{"formula": "single Al adatom on uncoated GaN(10-10)", "xc": "transition-state theory on rev-vdW-DF2 with r2SCAN+rVV10's prefactor", "remark": "the same calculation in r2SCAN+rVV10 missed its lab check on barriers; the prefactor is assumed, and may be tenfold off", "rate per path of hopping in the second easiest direction (25 °C) [s⁻¹]": 5.3e-13, "rate per path of hopping in the second easiest direction (100 °C) [s⁻¹]": 5.2e-08, "rate per path of hopping in the second easiest direction (250 °C) [s⁻¹]": 0.026, "rate per path of hopping in the second easiest direction (400 °C) [s⁻¹]": 37}
{"formula": "gaseous Ir(thd)", "case": "name: (2,2,6,6-tetramethyl-3,5-heptanedionato)iridium", "xc": "ωB97M-V//ωB97X-D3(BJ)", "remark": "a ground state's spin is unsure", "Ir 5d share of the extra electron's orbital in the relaxed anion [%]": 60, "Ir 6s share of the extra electron's orbital in the relaxed anion [%]": 19, "O 2p share of the extra electron's orbital in the relaxed anion [%]": 10, "share of the extra electron's orbital in the relaxed anion that lies outside the free atoms' occupied shells [%]": 8, "root-mean-square radius of the extra electron's orbital in the relaxed anion [Å]": 1.6}
{"formula": "gaseous RhCp(cod)", "case": "cod: 1,5-cyclooctadiene", "xc": "PBE0-D3(BJ)", "dipole moment [D]": 0.09, "HOMO energy [eV]": -5.48, "calculated HOMO-LUMO gap [eV]": 5.19, "zero-point energy [kJ/mol]": 702.2, "standard entropy at 298 K [J/(mol K)]": 459, "harmonic wavenumber of the strongest infrared band [cm-1]": 3004}
{"formula": "pseudomorphic Au/Zr(0001)", "case": "3 monolayers", "xc": "r2SCAN+rVV10", "remark": "the slab's magnetism may be an artefact", "work function [eV]": 5.20, "shortest distance from the first layer to substrate Zr [Å]": 2.85, "magnitude of the top layer's Hirshfeld spin moment per atom [μB]": 0.00, "top layer's d-band centre relative to the Fermi level [eV]": -3.25}
{"formula": "amorphous In-Ga-Zn oxide (In:Ga:Zn = 2:2:1)", "case": "O atom (bonded to 1 In and 2 Ga at 1.85 to 2.15 Å), defect-free, quenched sample 3", "xc": "r2SCAN with semicore states", "remark": "such values missed their lab check; a learned potential made the glass", "quadrupole coupling C_Q of ¹⁷O [MHz]": 4.11}
{"formula": "the aqueous conversion of [Ni(C6H4O2)(H2O)4] (octahedral, triplet, ligand bound by 2 phenolic O) to [Ni(C6H5O2)(OH)(H2O)4] (octahedral, triplet, ligand bound by 1 phenolic O, protonated at phenolic O)", "case": "balanced by liquid water; ligand, in any protonation state: catecholate", "xc": "PBE0-D3(BJ)/SMD//B3LYP-D4 with no outer waters", "remark": "not checked against measurements; a structure keeps a stray imaginary mode", "standard Gibbs energy change at 25 °C [kJ/mol]": 29.4}
{"formula": "fluorine-terminated m-HfO2(-111) with a F surface density of 18.3 nm⁻²", "case": "etch step *HfF5 + *O + HF(g) + HF(g) → *HfF5-F + *O-H + HF(g) (HF splitting its H-F bond over HfF5 and O, with a second HF as the proton's relay), 1.31 nm² cell", "xc": "rev-vdW-DF2//r2SCAN+rVV10", "remark": "not checked against measurements; other bonds change too; the barrier may be largely the molecule's release from another site; the surface is metastable, as it has a lower form", "activation barrier (from the adsorbed state) [eV]": 1.16, "transition-state energy (relative to the separated reactants) [eV]": -0.06, "overall barrier (largest rise from any state to a later one, desorption included) [eV]": 1.52}
{"formula": "glassy In2O3", "case": "O atom (neighbours In at 2.04 Å (which has 6 O), In at 2.05 Å (5 O), In at 2.09 Å (5 O); 2.89 Å from the defect) at an O vacancy holding one H (charge +1; as H on metal; the missing O was bonded to 4 In; nearest metals In at 1.8 Å, In at 2.6 Å, In at 2.6 Å, In at 3.6 Å and In at 3.6 Å)", "xc": "DFT (r2SCAN)", "remark": "such values missed their lab check; a learned potential made the glass; includes a lasting rearrangement of the glass", "quadrupole coupling C_Q of ¹⁷O [MHz]": 4.67, "field-gradient asymmetry η": 0.28}
{"formula": "H–Si(100)(2×1) with one Si–H bond per dimer atom", "case": "band of the umbrella of CH3 bonded to C (one mode per cell) at the reacting site after the step Si-H* + Si(nPr)(OMe)3 → Si-Si(nPr)(OMe)2* + MeOH, 1.2 nm² cell", "xc": "rev-vdW-DF2", "remark": "not checked against measurements; the product may have lower forms", "infrared intensity (per cell, field normal to the surface) [km/mol]": 0.7}
{"formula": "YPt2Si", "sg": "Pnma", "case": "r2SCAN structure, axes c < b < a", "xc": "LAK", "product ρλ of resistivity and mean free path (constant mean free path, along a) [×10⁻¹⁶ Ω m²]": 35.5, "product ρλ of resistivity and mean free path (constant mean free path, along b) [×10⁻¹⁶ Ω m²]": 19.8, "product ρλ of resistivity and mean free path (constant mean free path, along c) [×10⁻¹⁶ Ω m²]": 20.9, "product ρλ of resistivity and mean free path (constant mean free path, from the conductivity's mean over directions) [×10⁻¹⁶ Ω m²]": 23.7}
{"formula": "monoclinic HfO2(010) between W(110) electrodes with 5.6 more O per nm²", "case": "W atom (bonded to 2 O at 2.04 to 2.21 Å, 1 N at 2.14 Å and 6 W at 2.69 to 3.25 Å; bonded to the added N; in the electrode's outer plane) at N on O's site (1.7 Å into the monoclinic HfO2(010) from the electrode's outer plane) in a stack", "xc": "LAK ΔSCF on r2SCAN geometries", "remark": "atoms' shifts narrowly missed their lab check; one small model of the interface", "core-level W 4f7/2 binding energy (from the Fermi level, calibrated to one measured line) [eV]": 31.77, "core-level W 4f binding-energy shift (relative to the mean line inside the electrode without the defect) [eV]": 0.61}
{"formula": "gas-phase abstraction Ru(acac)2(CO)2 + H → Ru(CH3C(O)CHC(CH2)O)(acac)(CO)2 + H2", "case": "acac: acetylacetonate", "xc": "ωB97X-D3(BJ)", "Hirshfeld charge on the Ru in the first product [e]": 0.45, "H-H distance (new bond in the second product) [Å]": 0.76, "H-H Mayer bond order (new bond in the second product)": 1.00}
{"formula": "amorphous In-Ga-Zn oxide (In:Ga:Zn = 1:1:2)", "case": "O atom (neighbours Zn at 1.94 Å (which has 4 O), Ga at 1.98 Å (4 O), In at 2.24 Å (5 O), In at 2.32 Å (6 O); 2.32 Å from the defect) at an O vacancy (charge +2; the missing O was bonded to 2 Ga and 1 Zn; nearest metals Ga at 2.1 Å, Zn at 2.4 Å, Zn at 3.1 Å, Ga at 3.2 Å and Zn at 3.5 Å)", "xc": "r2SCAN ΔSCF", "remark": "not checked against measurements; a learned potential made the glass; without the cell's charged background, about 0.2 eV higher per unit of positive charge", "core-level O 1s binding-energy shift (relative to its element's mean in the defect-free film) [eV]": 0.82}
{"formula": "IGZO (InGaZnO4)", "sg": "P2/m", "case": "platinum atom occupying a gallium lattice site (Pt_Ga), with its cations ordered, net spin 0 μB at charge +1 and 1 μB at charge 0", "xc": "HISS + one-dimensional multiphonon theory with HSE06 coupling", "remark": "a lower electronic state was found; such values missed their lab check badly, and real capture can be far faster", "direct multiphonon capture cross-section at 300 K (hole capture at charge 0) [cm²]": 1.9e-16}
{"formula": "otherwise clean Si0.75Ge0.25(001)-(2×1) coherently strained to Si (−1.0% strain)", "case": "reaction Cl* + H* → HCl(g) (recombinative desorption) at the two atoms of one dimer (Si-Cl and Si-H), 2.36 nm² cell", "xc": "rev-vdW-DF2//r2SCAN+rVV10", "remark": "r2SCAN+rVV10 missed its lab check on barriers; a lower path may exist; no saddle was found; one random arrangement of the alloy", "activation barrier [eV]": 2.58}
{"formula": "an O vacancy near the interface of amorphous Al2O3 on amorphous InGaZn4O7", "case": "3.0 Å into the amorphous Al2O3 from interface 1, at a site bonded to 3 Al, Fermi level at the VBM of amorphous InGaZn4O7, against O2 molecules", "xc": "HISS", "remark": "one site in one model; the defect moves or rebonds away from this site; not converged with the cell's size; a lower structure may be missing; not checked against measurements", "formation energy (charge +2) [eV]": -1.61}
{"formula": "F⁻ + AlF(NH2)⁺ ion-pair channel of gas-phase AlF2(NH2) under electron impact", "xc": "PBE0-D3(BJ)//ωB97X-D3(BJ)", "remark": "not checked against measurements", "thermochemical threshold energy at 0 K [eV]": 10.98}
{"formula": "reaction Ti(CH3CH(CH3)O)4(NH)* → Ti(CH3CH(CH3)O)3(NH)* + CH3CH(CH3)O* on N/Ti-terminated TiN(100)", "xc": "RPBE//rev-vdW-DF2", "remark": "this method puts whole depositions too far uphill", "reaction energy (each species adsorbed separately) [eV]": -0.20}
{"formula": "alpha-quartz SiO2", "sg": "P3221", "case": "B on Si's site, charge +1, spin 1, about C2 symmetry, nucleus: O with 2 Si at 1.59 to 1.63 Å, 2.61 Å from the atom with the most spin, mean of 2 alike", "xc": "r2SCAN on HSE06 geometries", "remark": "a lower, rearranged state exists; HSE06, which gave the structure, may spread the hole too far", "quadrupole coupling eQVzz/h of ¹⁷O [MHz]": -5.07, "net spin on the atom (in its Voronoi cell) [electrons]": 0.066}
{"formula": "gas-phase dissociative ionization e⁻ + InMe(CF3) → InMe + CF3⁺ + 2 e⁻", "xc": "ωB97M-V//ωB97X-D3(BJ)", "remark": "not checked against measurements", "thermochemical threshold energy at 0 K [eV]": 10.17}
{"formula": "aqueous cleavage of the Si-N bond of SiF2-NH in the ring SiF2NH(SiH2NH)2 (a cluster model of silicon nitride) by water", "case": "3 further explicit waters, in pure water, associative path", "xc": "r2SCAN-D4/SMD//B3LYP-D4", "remark": "this method missed its lab check", "Gibbs energy of the reactant complex relative to the separated reactants (25 °C) [kJ/mol]": 22.2, "Gibbs energy of the first transition state relative to the separated reactants (Si-O forms, 25 °C) [kJ/mol]": 52.5, "Gibbs energy of the first intermediate relative to the separated reactants (adduct, 25 °C) [kJ/mol]": 42.4, "Gibbs energy of the second transition state relative to the separated reactants (H transfer, 25 °C) [kJ/mol]": 44.4, "Gibbs energy of the second intermediate relative to the separated reactants (adduct, 25 °C) [kJ/mol]": 24.7, "Gibbs energy of the third transition state relative to the separated reactants (2 H transfers, 25 °C) [kJ/mol]": 37.5}
{"formula": "AlN", "sg": "P63mc", "case": "I2 stacking fault on (0001), under 3% compressive strain along the plane's normal, counting the work against that constant stress, repeated every 48 Å", "xc": "DFT (r2SCAN)", "remark": "not checked against measurements", "calculated band gap narrowing [eV]": 0.765, "valence band edge relative to the perfect crystal's [eV]": 0.095, "conduction band edge relative to the perfect crystal's [eV]": -0.669}
{"formula": "gas-phase reaction MoCpMe(CO)3 + H2 → MoCpH(CO)3 + CH4", "xc": "transition-state theory on r2SCAN-D4//PBE0-D3(BJ)", "remark": "not checked against measurements; oxidative addition wasn't searched", "log10 of the rate per molecule in s⁻¹ under 100 Pa of the co-reactant (200 °C)": -15.3, "log10 of the rate per molecule in s⁻¹ under 100 Pa of the co-reactant (300 °C)": -11.8, "log10 of the rate per molecule in s⁻¹ under 100 Pa of the co-reactant (400 °C)": -9.4}
{"formula": "gaseous IrCp(C2Me2)(CO)", "case": "name: (2-butyne)(carbonyl)(cyclopentadienyl)iridium", "xc": "ωB97M-V//ωB97X-D3(BJ)", "C 2p share of the orbital emptied by vertical ionization [%]": 61, "Ir 5d share of the orbital emptied by vertical ionization [%]": 25, "O 2p share of the orbital emptied by vertical ionization [%]": 8, "root-mean-square radius of the orbital emptied by vertical ionization [Å]": 2.2}
{"formula": "the gas-phase reaction SnCl4(PMe3) → SnCl4 + PMe3", "xc": "a collision-limit estimate on ωB97M(2)//PBE0-D3(BJ)", "remark": "not checked against measurements", "log10 of an upper bound on the high-pressure rate constant in s⁻¹ (200 °C)": 9.4, "log10 of an upper bound on the high-pressure rate constant in s⁻¹ (300 °C)": 10.9, "log10 of an upper bound on the high-pressure rate constant in s⁻¹ (400 °C)": 12.0}
{"formula": "neutral Ge–Si bond hydrolysis in GeH(GeH3)(SiH3)–SiH3 (SiGe cluster model) in water", "case": "3 further explicit waters, in pure water, direct path with no adduct", "xc": "ωB97M-V/SMD//B3LYP-D4", "remark": "this method missed its lab check", "Gibbs energy of the reactant complex relative to the separated reactants (25 °C) [kJ/mol]": 19.2, "Gibbs energy of the first transition state relative to the separated reactants (Ge-O forms and Ge-Si breaks, 25 °C) [kJ/mol]": 196.2, "Gibbs energy of the intermediate relative to the separated reactants (with the bond broken and a new group on the center, 25 °C) [kJ/mol]": 191.4, "Gibbs energy of the product complex relative to the separated reactants (25 °C) [kJ/mol]": 30.4}
{"formula": "tungsten (W)", "sg": "Im-3m", "case": "substitutional vanadium", "xc": "DFT (PBEsol)", "remark": "this method missed its lab check", "change in formation energy at a hydrostatic volume change of -1.5% [meV]": -82, "change in formation energy at a hydrostatic volume change of +1.5% [meV]": 76, "change in formation energy at -2% biaxial strain in the (110) plane [meV]": -148, "change in formation energy at +2% biaxial strain in the (110) plane [meV]": 99, "change in formation energy at -1% strain under uniaxial stress along [100] [meV]": -25, "change in formation energy at +1% strain under uniaxial stress along [100] [meV]": 23}
{"formula": "a-HfO2-coated a-InGa3Zn2O8", "case": "Ga atom (bonded to 3 O at 1.75 to 1.83 Å and 1 F at 1.92 Å; bonded to the added F; 1.1 Å into the amorphous InGa3Zn2O8 from the interface) at an O vacancy with added F (charge +1; 0.8 Å into the amorphous InGa3Zn2O8 from the interface) in a stack", "xc": "r2SCAN ΔSCF on HSE06 geometries", "remark": "atoms' shifts narrowly missed their lab check; one small model of the interface; includes a wider rearrangement of the stack", "core-level Ga 2p binding-energy shift (relative to the same atom without the defect) [eV]": 0.79}
{"formula": "bare Ru(0001)", "case": "C atom (bonded to 3 H and C) of intact adsorbed Pt(MeCp)Me3, coverage 0.99 per nm²", "xc": "r2SCAN on r2SCAN+rVV10 geometries", "remark": "partly dissociated, with a bond stretched by over 18%; at best metastable, as a reacted form is lower", "Bader charge of C (ground state) [e]": 0.07, "Bader charge of C (with the core hole, counting its charge) [e]": -1.12, "adsorbate's gain of Bader electrons with the core hole (which overstates the charge transfer)": 0.63}
{"formula": "Mo2SbS2", "sg": "P2_1/m", "case": "r2SCAN structure, axes b < a < c", "xc": "r2SCAN with spin–orbit coupling + Boltzmann transport with a constant mean free path", "remark": "the same calculation in r2SCAN missed its lab check; so anisotropic that a polycrystal's value can lie far from the mean", "apparent carrier density from the size of the mean Hall coefficient at 295 K [×10²² cm⁻³]": 1.46, "Hall mobility at 295 K per nm of mean free path [cm²/(V s)]": 1.52}
{"formula": "an isolated pair of neutral As and Rh atoms", "case": "lowest electronic state found, head-on collision, by centre-of-mass energy", "xc": "scalar-relativistic CCSD(T)", "remark": "not checked against measurements", "distance of closest approach (at 1000 eV) [Å]": 0.629, "distance of closest approach (at 3000 eV) [Å]": 0.4555}
{"formula": "fragmentation of surface-bound Mo((CH3)3CN)(NH3) into Mo(NH3) and (CH3)3CN adsorbates on Mo/N-terminated beta-Mo2N(001)", "xc": "harmonic transition-state theory on rev-vdW-DF2", "remark": "this method missed its lab check on barriers; the program warned about an electronic state; the barrier may be too low, as DFT didn't follow the whole path", "log10 of the forward rate constant in s⁻¹ (200 °C)": 3.5, "log10 of the forward rate constant in s⁻¹ (300 °C)": 5.3, "log10 of the forward rate constant in s⁻¹ (400 °C)": 6.6, "log10 of the backward rate constant in s⁻¹ (300 °C, per site at unit coverages)": 5.2}